When BeO (P63mc) is measured, the density is 3000 kg/m³ (300 K) and the cohesive energy is 1172 kJ/mol, or 6.073 eV per atom (heats of formation). With DFT (r2SCAN), we obtain for cubic BeO (beryllium monoxide) (space group F-43m) a D_calc of 3.02 g/cm^3, an energy relative to the most stable decomposition products of 7 meV atom⁻¹ and a cohesive energy per atom of 6.27 eV per atom. With DFT (r2SCAN), we obtain for orthorhombic Y5Pb4 (space group Cmce) a D_calc of 7.92 g/cm^3, an energy relative to the most stable decomposition products of -11 meV atom⁻¹, a cohesive energy per atom of 4.30 eV per atom and an electronic DOS g(E_F) of 0.38 per eV per atom. Measurements on MgAg (Pm-3m) find a density of 6.111 g/cm³ (beta', single crystal, 77 K). Calculations on B2 MgAg (space group Pm-3m) with DFT (r2SCAN) yield a D_calc of 6.09 g/cm^3, an energy relative to the most stable decomposition products of -29 meV atom⁻¹, a cohesive energy per atom of 2.50 eV per atom and an electronic DOS g(E_F) of 0.27 per eV per atom. In the lab, ScVO4 (I41/amd) shows a density of 3600 kg/m³. Calculations on zircon-type scandium orthovanadate with DFT (r2SCAN) yield a D_calc of 3.78 g/cm^3, an energy relative to the most stable decomposition products of -55 meV atom⁻¹ and a cohesive energy per atom of 6.48 eV per atom. Calculations on orthorhombic La2(CN2)NCl (space group Cmmm) with r²SCAN+rVV10 yield a D_calc of 4.84 g/cm^3, an energy relative to the most stable decomposition products of -94 meV atom⁻¹ and a cohesive energy per atom of 6.20 eV per atom. In experiments on Fe2SiO4 (fayalite, orthorhombic, Pnma), the density is 4.3 g/cm³. With DFT (r2SCAN), we obtain for rhombohedral Fe2SiO4 (iron(II) orthosilicate) (space group R3m) a D_calc of 4.93 g/cm^3, an energy relative to the most stable decomposition products of 77 meV atom⁻¹ and a cohesive energy per atom of 5.66 eV per atom. In experiments on ZrN (Fm-3m), the density is 7.32 g/cm³ (theoretical density). In experiments on ZrN (NaCl type, Fm-3m), the cohesive energy is 7.52 eV per atom. Calculations on hexagonal ZrN (zirconium(III) nitride) (space group P6_3/mmc) with DFT (r2SCAN) yield a D_calc of 7.12 g/cm^3, an energy relative to the most stable decomposition products of 141 meV atom⁻¹, a cohesive energy per atom of 7.05 eV per atom and an electronic DOS g(E_F) of 0.20 per eV per atom. Calculations on UPt (space group Cmcm) with DFT (r2SCAN) yield a D_calc of 15.70 g/cm^3, an energy relative to the most stable decomposition products of -78 meV atom⁻¹, a cohesive energy per atom of 6.42 eV per atom and an electronic DOS g(E_F) of 1.18 per eV per atom. Calculations on hexagonal Zr5Ga3 (space group P6_3/mcm) with DFT (r2SCAN) yield a D_calc of 6.76 g/cm^3, an energy relative to the most stable decomposition products of 4 meV atom⁻¹, a cohesive energy per atom of 5.20 eV per atom and an electronic DOS g(E_F) of 0.63 per eV per atom. With DFT (r2SCAN), we obtain for orthorhombic Y4ZnSi3 (space group Pmm2) a D_calc of 4.70 g/cm^3, an energy relative to the most stable decomposition products of 4 meV atom⁻¹, a cohesive energy per atom of 4.79 eV per atom and an electronic DOS g(E_F) of 0.43 per eV per atom. Calculations on ZrTaN (space group P4/nmm) (no spin) with r²SCAN+rVV10 yield a D_calc of 11.02 g/cm^3, a cohesive energy per atom of 7.66 eV per atom and an electronic DOS g(E_F) of 0.468 per eV per atom. Calculations on Co8Rh15MoS32 (space group R-3m) with DFT (r2SCAN) yield a D_calc of 5.47 g/cm^3, an energy relative to the most stable decomposition products of 19 meV atom⁻¹ and a cohesive energy per atom of 4.53 eV per atom.